Calculated properties

Sn₂S₃ (tin sesquisulfide) (C2/m) by r2SCAN+rVV10 -> lattice constant a 6.668 Å, lattice constant b 3.850 Å, lattice constant c 9.260 Å, density 4.801 g/cm³, mean distance to the nearest neighbour 2.644 Å, β of the conventional cell 103.8 ° [measured: Sn2S3 (ottemannite, Pnma): density = 4.87 g/cm³ (synthetic)]
Y₂Se₃ (yttrium(III) selenide) (C2/m), -1.5% biaxial strain in the (001) plane by PET-OMat-S (machine-learned potential) -> volume 28.6 Å³/atom
Al₄Sb₃As (Pm3̄m) by GGA-PBEsol (remark: doubtful) -> density of states within about 0.4 eV of the Fermi level 0.472 states/eV per atom
D022 niobium trialuminide (I4/mmm) by GGA-PBEsol -> volume 15.7 Å³/atom
VRh₂Ir (P4/mmm) by GGA-PBEsol -> resistivity times mean free path, ρλ (mean over directions) 9.725 10⁻¹⁶ Ω m², resistivity times mean free path, ρλ (in the basal plane) 9.924 10⁻¹⁶ Ω m², resistivity times mean free path, ρλ (along c) 9.349 10⁻¹⁶ Ω m², Poisson's ratio (Hill average) 0.238, longitudinal speed of sound in a polycrystal 6.408 km/s, transverse speed of sound in a polycrystal 3.756 km/s
Cs₂MoCl₄Br₂ (I4/mmm) by GGA-PBEsol (remark: without LO-TO splitting) -> highest zone-center phonon 314 cm-1
Au (R-3m) by PET-OMAD-S (machine-learned potential) (remark: without LO-TO splitting) -> highest zone-center phonon 124 cm-1
Ta₄MoC₄ (I4/m) by LDA+SOC -> density of states within about 0.2 eV of the Fermi level 0.254 states/eV per atom
TaNbWRu₃ (Pm) by r²SCAN -> lattice constant a 4.535 Å, lattice constant b 3.031 Å, lattice constant c 6.933 Å, density 13.63 g/cm³, mean distance to the nearest neighbour 2.610 Å, β of the conventional cell 103.4 °
In₂Al₂N₃P (Cm), +1% uniaxial strain along [001] by r²SCAN -> longest distance from P to its first shell of neighbours 2.412 Å, mean transverse strain -0.281 %
InAl₄P₅ (R3m), +1% biaxial strain in the (0001) plane by BLYP+D3(BJ) -> energy relative to the unstrained cell 2.384 meV/atom, mean in-plane stress, positive in tension 1.732 GPa
BaSbAs (Amm2), at 1.5 GPa by HSE -> volume 31.4 Å³/atom